Calculated properties

DFT-r2SCAN gives Pd2AuSn (Fm-3m) an energy of formation of -0.4 eV/atom.

PET-OMAD-S (machine-learned potential) gives ScLaPS (R3m) a lowest optical phonon at the zone centre (negative if imaginary) of 137.9 cm⁻¹.

rVV10 predicts that PtSnZr2S8 (P3m1) has an elastic constant C13 of 16.55 GPa, an elastic constant C33 of 38.78 GPa, an elastic constant C44 of 11.52 GPa and a Poisson's ratio (Hill average) of 0.248.

DFT-r2SCAN gives SrPt3Al2 (P6/mmm) (on the lattice of LaPt3Al2) a resistivity from phonons at 300 K (in the basal plane) of 27.33 μΩ cm, a resistivity from phonons at 300 K (along c) of 4.620 μΩ cm, an electron-phonon coupling constant λ of 0.297 and an electrons' mean free path at 300 K of 15.03 nm.